bare TiN(100) surface, reaction ZnEt2 → ZnEt* + Et* (ZnEt2 = diethylzinc) at a full inhibitor layer of butanethiol (bound by BuSH → C4H9S* + ½ H2; 5.6 per nm²), less one molecule per cell,, 1.78 nm² cell, gas at 10 Pa by transition-state theory on optB88-vdW//r2SCAN+rVV10 (remark: not checked against measurements; from a constrained structure, not a true saddle; other bonds change too; the inhibitors move aside, over an unknown barrier; the product can fall back, so it assumes a further step that takes 1 s; the reference layer relaxed to a lower form; the top may be a constrained point on the way into the layer; with estimated vibrations) => log10(r_net / s⁻¹) per site at 150 °C, competing reactions neglected -11.6, log10(r_net / s⁻¹) per site at 250 °C, competing reactions neglected -12.0, log10(r_net / s⁻¹) per site at 350 °C, competing reactions neglected -12.2
bare Cu(111), reaction 2 PC8H18O3* → PC8H18O2* + PC8H17O3* + HO* at a full inhibitor layer of octylphosphonic acid (bound by OctPO3H2 → PC8H18O3* + ½ H2; 5.4 per nm²), 1.48 nm² cell by transition-state theory on optB88-vdW//r2SCAN+rVV10 (remark: r2SCAN+rVV10 missed its lab check on layers' densities and losses; a lower path may exist; faster ways of decomposing weren't searched; other bonds change too; the product can fall back, so it assumes a further step that takes 1 s; the products may lie far above their lowest places; with estimated vibrations) => log10(r_net / s⁻¹) per site at 150 °C, competing reactions neglected -25.6, log10(r_net / s⁻¹) per site at 250 °C, competing reactions neglected -20.7, log10(r_net / s⁻¹) per site at 350 °C, competing reactions neglected -17.4, log10(r_net / s⁻¹) per site at 450 °C, competing reactions neglected -15.0
non-crystalline SiO2 with 4.1 surface OH groups per square nanometer, reaction O-[C3H9Si]* + GaMe3 → O-GaMe2* + [C3H9Si]Me (GaMe3 = trimethylgallium) at a full inhibitor layer of (dimethylamino)trimethylsilane (bound by SiMe3(NMe2) + H* → SiC3H9* + C2H7N; 2.8 per nm²), 1.45 nm² cell, gas at 10 Pa by transition-state theory on rev-vdW-DF2//r2SCAN+rVV10 (remark: not checked against measurements; one patch of a glass that a learned potential made; the slab has a lower form; with estimated vibrations) => log10(r_net / s⁻¹) per site at 150 °C, competing reactions neglected -25.0, log10(r_net / s⁻¹) per site at 250 °C, competing reactions neglected -20.8, log10(r_net / s⁻¹) per site at 350 °C, competing reactions neglected -17.9
bare Mo(110), reaction [C4H9S]* + Al(iBu)3 → iBu* + [C4H9S]Al(iBu)2 (Al(iBu)3 = triisobutylaluminium) at a full inhibitor layer of butanethiol (bound by BuSH → C4H9S* + ½ H2; 5.9 per nm²), 1.54 nm² cell, gas at 10 Pa by transition-state theory on rev-vdW-DF2//r2SCAN+rVV10 (remark: not checked against measurements; an inhibitor lifts off the surface, over an unknown barrier; from a constrained structure, not a true saddle; the final products' energy is unknown; with estimated vibrations) => log10(r_net / s⁻¹) per site at 150 °C, competing reactions neglected -72.0, log10(r_net / s⁻¹) per site at 250 °C, competing reactions neglected -58.9, log10(r_net / s⁻¹) per site at 350 °C, competing reactions neglected -50.0
wurtzite CoO(0001) with 5.7 bridging OH per nm² (a model of cobalt's native oxide), reaction MoO2Cl2 → MoO2Cl* + Cl* at a full inhibitor layer of butylphosphonic acid (bound by BuPO3H2 → PC4H10O3* + H*; 2.8 per nm²), 1.40 nm² cell, gas at 10 Pa by transition-state theory on optB88-vdW//r2SCAN+rVV10 (remark: not checked against measurements; the product can fall back, so it assumes a further step that takes 1 s; this method nearly closes the oxide's gap; with estimated vibrations) => log10(r_net / s⁻¹) per site at 250 °C, competing reactions neglected -4.8, log10(r_net / s⁻¹) per site at 400 °C, competing reactions neglected -6.7, log10(r_net / s⁻¹) per site at 550 °C, competing reactions neglected -7.8
bare W(110) surface, reaction [C3H4F3S]* + MoCl5 → Cl* + [C3H4F3S]MoCl4* at a full inhibitor layer of CF3C2H4SH (bound by CF3C2H4SH → C3H4SF3* + ½ H2; 6.1 per nm²), less one molecule per cell,, 1.48 nm² cell, gas at 10 Pa by transition-state theory on r2SCAN+rVV10 (remark: not checked against measurements; from a constrained structure, not a true saddle; the reference layer relaxed to a lower form; the top may be a constrained point on the way into the layer; with estimated vibrations) => log10(r_net / s⁻¹) per site at 250 °C, competing reactions neglected -4.2, log10(r_net / s⁻¹) per site at 400 °C, competing reactions neglected -3.6, log10(r_net / s⁻¹) per site at 550 °C, competing reactions neglected -3.1
bare Ru(0001) surface, reaction TiBr4 → TiBr3* + Br* at a full inhibitor layer of (dimethylamino)trimethylsilane (bound by SiMe3(NMe2) → SiC5H14N* + ½ H2; 1.9 per nm²), 1.57 nm² cell, gas at 10 Pa by transition-state theory on rev-vdW-DF2//r2SCAN+rVV10 (remark: not checked against measurements; from a constrained structure, not a true saddle; the adsorbed precursor is ionized, so this holds only at about one per cell; the inhibitors move aside, over an unknown barrier; the product can fall back, so it assumes a further step that takes 1 s; the top may be a constrained point on the way into the layer; with estimated vibrations) => log10(r_net / s⁻¹) per site at 250 °C, competing reactions neglected 1.3, log10(r_net / s⁻¹) per site at 400 °C, competing reactions neglected 1.0, log10(r_net / s⁻¹) per site at 550 °C, competing reactions neglected 0.1
hydroxylated monoclinic HfO2(-111), with 2.3 terminal OH and 2.3 bridging OH per nm², reaction Hf(NMe2)4 → Hf(NMe2)3* + NMe2* (Hf(NMe2)4 = tetrakis(dimethylamido)hafnium) at a full inhibitor layer of aniline (bound by aniline + OH* → C6H6N* + H2O; 4.6 per nm²), less one molecule per cell,, 1.31 nm² cell, gas at 10 Pa by transition-state theory on rev-vdW-DF2//r2SCAN+rVV10 (remark: not checked against measurements; from a constrained structure, not a true saddle; the final products' energy is unknown; with estimated vibrations) => log10(r_net / s⁻¹) per site at 150 °C, competing reactions neglected -55.0, log10(r_net / s⁻¹) per site at 250 °C, competing reactions neglected -46.2, log10(r_net / s⁻¹) per site at 350 °C, competing reactions neglected -40.2
non-crystalline Al2O3 with 7.2 surface OH groups per square nanometer, reaction SiPh(OMe)3 → SiPh(OMe)2* + OMe* (with one of the surface's OH pulled off it and onto the Si, so that the unit has no bond to the surface; SiPh(OMe)3 = trimethoxy(phenyl)silane), 2.22 nm² cell, gas at 10 Pa by transition-state theory on rev-vdW-DF2//r2SCAN+rVV10 (remark: this method missed its lab check on sticking probabilities; a higher saddle may lie on the way; a product has no bond to the surface, and might desorb; one patch of a glass that a learned potential made; the product can fall back, so it assumes a further step that takes 1 s; the slab has a lower form; with estimated vibrations) => log10(r_net / s⁻¹) per site at 150 °C, competing reactions neglected -5.5, log10(r_net / s⁻¹) per site at 250 °C, competing reactions neglected -7.6, log10(r_net / s⁻¹) per site at 350 °C, competing reactions neglected -9.1, log10(r_net / s⁻¹) per site at 450 °C, competing reactions neglected -10.1
uncovered cubic TaN(100) in a distorted form, reaction Hf(NEtMe)4 → C12H31HfN4* + H* (by C-H scission, with the H going to the surface's N; Hf(NEtMe)4 = tetrakis(ethylmethylamido)hafnium), 1.54 nm² cell, gas at 10 Pa by transition-state theory on r2SCAN+rVV10 (remark: this method missed its lab check on sticking probabilities; a structure isn't fully relaxed; the ideal slab's distortion is peculiar to this cell; with estimated vibrations) => log10(r_net / s⁻¹) per site at 150 °C, competing reactions neglected 1.9, log10(r_net / s⁻¹) per site at 250 °C, competing reactions neglected 3.7, log10(r_net / s⁻¹) per site at 350 °C, competing reactions neglected 4.0, log10(r_net / s⁻¹) per site at 450 °C, competing reactions neglected 3.9
4H-SiC(0001), with one H on each top Si atom, reaction Mo(PhEt)2 → Mo(PhEt)* + PhEt (Mo(PhEt)2 = bis(ethylbenzene)molybdenum), 0.98 nm² cell, gas at 10 Pa by transition-state theory on r2SCAN+rVV10 (remark: this method missed its lab check on sticking probabilities; a lower path may exist; a structure isn't fully relaxed; crowded by its periodic images; on the hexagonally stacked one of this polytype's two terraces) => log10(r_net / s⁻¹) per site at 150 °C, competing reactions neglected -18.9, log10(r_net / s⁻¹) per site at 250 °C, competing reactions neglected -15.4, log10(r_net / s⁻¹) per site at 350 °C, competing reactions neglected -13.1, log10(r_net / s⁻¹) per site at 450 °C, competing reactions neglected -11.3
a-WO3 with 4.1 OH/nm² (W native oxide model), reaction Ru(EtCp)(dmpd) → C14H19Ru* + H* (by C-H scission; Ru(EtCp)(dmpd) = (2,4-dimethylpentadienyl)(ethylcyclopentadienyl)ruthenium), 1.46 nm² cell, gas at 10 Pa by transition-state theory on HSE06-D3(BJ)//r2SCAN+rVV10 (remark: r2SCAN+rVV10 missed its lab check on sticking probabilities; a by-product's leaving isn't counted; an upper limit; from a constrained structure, not a true saddle; its electronic state is in doubt; one patch of a glass that a learned potential made; the product can fall back, so it assumes a further step that takes 1 s; with estimated vibrations) => log10(r_net / s⁻¹) per site at 150 °C, competing reactions neglected -19.0, log10(r_net / s⁻¹) per site at 250 °C, competing reactions neglected -15.7, log10(r_net / s⁻¹) per site at 350 °C, competing reactions neglected -13.8, log10(r_net / s⁻¹) per site at 450 °C, competing reactions neglected -13.8
hydroxylated monoclinic ZrO2(-111) with 4.5 bridging OH nm⁻², reaction Ru(acac)2(CO)2 → Ru(acac)2(CO)* + CO (Ru(acac)2(CO)2 = bis(acetylacetonato)dicarbonylruthenium), 1.33 nm² cell, gas at 10 Pa by transition-state theory on ωB97M-V//r2SCAN+rVV10 (remark: r2SCAN+rVV10 missed its lab check on sticking probabilities; crowded by its periodic images; includes a rearrangement of the surface; the adsorbed molecule has a nearly broken bond; with estimated vibrations) => log10(r_net / s⁻¹) per site at 150 °C, competing reactions neglected -15.7, log10(r_net / s⁻¹) per site at 250 °C, competing reactions neglected -10.0, log10(r_net / s⁻¹) per site at 350 °C, competing reactions neglected -6.4, log10(r_net / s⁻¹) per site at 450 °C, competing reactions neglected -5.6
amorphous MoO3 with 4.1 OH/nm² (model of the native oxide on Mo), reaction Ru(EtCp)2 → C14H17Ru* + H* (by C-H scission; Ru(EtCp)2 = bis(ethylcyclopentadienyl)ruthenium) at a full inhibitor layer of (dimethylamino)trimethylsilane (bound by SiMe3(NMe2) + H* → SiC3H9* + C2H7N; 2.7 per nm²), less one molecule per cell,, 1.46 nm² cell, gas at 10 Pa by transition-state theory on rev-vdW-DF2//r2SCAN+rVV10 (remark: not checked against measurements; a lower path may exist; a surface atom is drawn up, over an unknown barrier; from a constrained structure, not a true saddle; one patch of a glass that a learned potential made; the product can fall back, so it assumes a further step that takes 1 s; with estimated vibrations) => log10(r_net / s⁻¹) per site at 150 °C, competing reactions neglected -14.6, log10(r_net / s⁻¹) per site at 250 °C, competing reactions neglected -14.4, log10(r_net / s⁻¹) per site at 350 °C, competing reactions neglected -14.3
Co(0001), with a full layer of H in fcc hollows, reaction Ru(EtCp)2 → Ru(EtCp)* + EtCp* (Ru(EtCp)2 = bis(ethylcyclopentadienyl)ruthenium), 0.84 nm² cell, gas at 10 Pa by transition-state theory on r2SCAN+rVV10 (remark: this method missed its lab check on sticking probabilities; a higher saddle may lie on the way; an unconfirmed saddle; another reaction may be faster; crowded by its periodic images; the product can fall back, so it assumes a further step that takes 1 s; with estimated vibrations) => log10(r_net / s⁻¹) per site at 150 °C, competing reactions neglected -18.3, log10(r_net / s⁻¹) per site at 250 °C, competing reactions neglected -17.5, log10(r_net / s⁻¹) per site at 350 °C, competing reactions neglected -16.9, log10(r_net / s⁻¹) per site at 450 °C, competing reactions neglected -16.4
β-Si3N4(0001) with 6.0 OH and 6.0 NH per nm², reaction N-H* + Ru(C6H6)(chd) → N-Ru(C6H6)(chd·H)* (Ru(C6H6)(chd) = (benzene)(1,3-cyclohexadiene)ruthenium), 1.50 nm² cell, gas at 10 Pa by transition-state theory on ωB97M-V//r2SCAN+rVV10 (remark: r2SCAN+rVV10 missed its lab check on sticking probabilities; a higher saddle may lie on the way; a lower path may exist; a spin crossing wasn't calculated; other bonds change too; the path runs on past a lower product; the product can fall back, so it assumes a further step that takes 1 s; the saddle may be that of another motion; the slab has a lower form; with estimated vibrations) => log10(r_net / s⁻¹) per site at 150 °C, competing reactions neglected -39.7, log10(r_net / s⁻¹) per site at 250 °C, competing reactions neglected -34.9, log10(r_net / s⁻¹) per site at 350 °C, competing reactions neglected -31.6, log10(r_net / s⁻¹) per site at 450 °C, competing reactions neglected -29.3